Simulation summary

Task: estimate the scalar-relativistic Hartree-Fock result for a free pair of neutral aluminum and scandium atoms (lowest electronic state found, relative to the separate atoms) (remark: not checked against measurements).
Answer: potential energy of interaction with the atoms 0.15 Å apart 9688.6 eV, potential energy of interaction with the atoms 0.2 Å apart 5554.0 eV, potential energy of interaction with the atoms 0.25 Å apart 3497.7 eV, potential energy of interaction with the atoms 0.3 Å apart 2387.2 eV, potential energy of interaction with the atoms 0.35 Å apart 1706.6 eV and potential energy of interaction with the atoms 0.4 Å apart 1201.6 eV

Task: estimate the scalar-relativistic PBE0 result for a free pair of neutral boron and magnesium atoms (lowest electronic state found, relative to the separate atoms) (remark: not checked against measurements).
Answer: potential energy of interaction with the atoms 0.3 Å apart 690.6 eV, potential energy of interaction with the atoms 0.35 Å apart 496.0 eV, potential energy of interaction with the atoms 0.4 Å apart 360.1 eV, potential energy of interaction with the atoms 0.45 Å apart 264.3 eV, potential energy of interaction with the atoms 0.5 Å apart 196.5 eV and potential energy of interaction with the atoms 0.6 Å apart 113.4 eV